Simulation summary

1. Ba2F2Nb7O8 in I4/mmm, No. 139: r2SCAN density 6.72 g/cm³, ΔE vs. competing phases 109 meV per atom, atomization energy per atom 6.44 eV/atom, density of states at the Fermi level 0.25 per eV per atom
2. Ca5ClIPt2 in I4/mcm, No. 140: r2SCAN density 4.89 g/cm³, atomization energy per atom 3.97 eV/atom, density of states at the Fermi level 0.192 per eV per atom
3. bismuth zirconium oxide Bi2Zr6O15 in Pc, No. 7: r2SCAN density 6.82 g/cm³, ΔE vs. competing phases 35 meV per atom, atomization energy per atom 6.71 eV/atom
4. beryllium cobalt oxide BeCo23O24 in P1, No. 1: r²SCAN+U density 5.19 g/cm³, ΔE vs. competing phases 10 meV per atom
5. MoN2 in P-6m2: r2SCAN density 7.26 g/cm³, ΔE vs. competing phases 41 meV per atom, atomization energy per atom 5.47 eV/atom
6. Bi3Li2RbS3Se3 in C2/m, No. 12: r²SCAN+rVV10 density 5.37 g/cm³, ΔE vs. competing phases 28 meV per atom, atomization energy per atom 3.26 eV/atom
7. Tl2Pb2S3 in R-3m: rev-vdW-DF2 density 7.70 g/cm³, ΔE vs. competing phases -2 meV per atom
8. Cu2F2H3KO8P2 in C2/m, No. 12: r2SCAN density 3.32 g/cm³, ΔE vs. competing phases 5 meV per atom, atomization energy per atom 4.43 eV/atom
9. mercury gallium sulfide Hg3Ga2S6 in P2_1, No. 4, without spin polarization: r2SCAN density 5.93 g/cm³
10. Ba9O19Si4Sr2 in I4mm, No. 107: r2SCAN density 4.78 g/cm³, atomization energy per atom 5.88 eV/atom
11. N6O4Si9 in P2_1, No. 4: r2SCAN density 2.66 g/cm³, ΔE vs. competing phases 75 meV per atom, atomization energy per atom 5.93 eV/atom
12. GeHf2Te2Tl in P6_3/mmc, No. 194: r²SCAN+rVV10 density 9.48 g/cm³, ΔE vs. competing phases 7 meV per atom, atomization energy per atom 4.88 eV/atom, density of states at the Fermi level 0.26 per eV per atom
13. As15Pd5Pt3Si in R3, No. 146: r2SCAN density 8.68 g/cm³, ΔE vs. competing phases 23 meV per atom, atomization energy per atom 3.96 eV/atom, density of states at the Fermi level 0.25 per eV per atom
14. Zn3BN3 in R3c: r2SCAN density 5.60 g/cm³, atomization energy per atom 3.85 eV/atom
15. Ni2PdGa3 in Cmmm: r2SCAN density 7.97 g/cm³, ΔE vs. competing phases 66 meV per atom, atomization energy per atom 4.06 eV/atom, density of states at the Fermi level 0.40 per eV per atom
16. Pt4In3Ga in Pmm2: LDA density 13.27 g/cm³, ΔE vs. competing phases 34 meV per atom, density of states at the Fermi level 0.28 per eV per atom
17. Ti4MoCo3 in P4/mmm: r2SCAN density 6.90 g/cm³, ΔE vs. competing phases 30 meV per atom, atomization energy per atom 5.12 eV/atom, density of states at the Fermi level 0.66 per eV per atom
18. N2OSrTh2 in I4/mmm, No. 139: r2SCAN density 9.60 g/cm³, ΔE vs. competing phases 81 meV per atom, atomization energy per atom 6.41 eV/atom, density of states at the Fermi level 0.25 per eV per atom
19. Al5P3Te3 in Cc, No. 9: r2SCAN density 3.67 g/cm³, ΔE vs. competing phases 47 meV per atom, atomization energy per atom 3.79 eV/atom
20. Ta4Sn2GeC2 in P-6m2: r2SCAN density 12.07 g/cm³, ΔE vs. competing phases 108 meV per atom, atomization energy per atom 6.75 eV/atom, density of states at the Fermi level 0.28 per eV per atom
21. intermetallic Pd3Au6Sn in Cmmm, No. 65: r²SCAN+rVV10 density 16.12 g/cm³, ΔE vs. competing phases 6 meV per atom, atomization energy per atom 4.17 eV/atom, density of states at the Fermi level 0.24 per eV per atom
22. titanium tantalum nitride TiTa2N4 in C2/m, No. 12: r2SCAN density 9.80 g/cm³, ΔE vs. competing phases 92 meV per atom, atomization energy per atom 7.04 eV/atom, density of states at the Fermi level 0.33 per eV per atom
23. cobalt platinum phosphide CoPt5P in P4/mmm, No. 123: r2SCAN density 16.97 g/cm³, ΔE vs. competing phases -13 meV per atom, atomization energy per atom 5.52 eV/atom, density of states at the Fermi level 0.43 per eV per atom
24. CSi in Cmc2_1, No. 36: r2SCAN density 3.03 g/cm³, ΔE vs. competing phases 140 meV per atom, atomization energy per atom 6.30 eV/atom; vs observed: CSi (phase not stated): cohesive energy 1185 kJ/mol, or 6.141 eV per atom; CSi (α, P63mc): density 3.15 g/cm³ (single crystal, whisker)
25. Cu3Mg16O19 in R-3: r²SCAN+U density 4.14 g/cm³, ΔE vs. competing phases 24 meV per atom
26. BiPdO4 in Cmmm: r2SCAN density 8.33 g/cm³, ΔE vs. competing phases 128 meV per atom, atomization energy per atom 3.67 eV/atom, density of states at the Fermi level 0.41 per eV per atom
27. barium manganese oxide Ba4Mn2O7 in Cmce, No. 64: r2SCAN density 6.08 g/cm³, ΔE vs. competing phases -33 meV per atom, atomization energy per atom 5.33 eV/atom
28. L12 Ni3Pt in Pm-3m, No. 221: r2SCAN density 12.97 g/cm³, ΔE vs. competing phases -10 meV per atom, atomization energy per atom 4.98 eV/atom, density of states at the Fermi level 1.28 per eV per atom
29. rubidium bismuth scandium oxide Rb3Bi2ScO6 in P-3m1, No. 164: r2SCAN density 5.75 g/cm³, ΔE vs. competing phases 48 meV per atom, atomization energy per atom 4.24 eV/atom
30. magnesium ruthenium tungsten oxide Mg11RuW12O48 in P2, No. 3: r²SCANh density 7.09 g/cm³, ΔE vs. competing phases 51 meV per atom
31. silver copper iodide AgCu3I4 in P-43m, No. 215: r2SCAN density 5.73 g/cm³, ΔE vs. competing phases 29 meV per atom, atomization energy per atom 2.66 eV/atom
32. titanium tungsten carbide Ti3WC4 in P6_3/mmc, No. 194: PBEsol density 7.86 g/cm³, ΔE vs. competing phases 6 meV per atom, density of states at the Fermi level 0.08 per eV per atom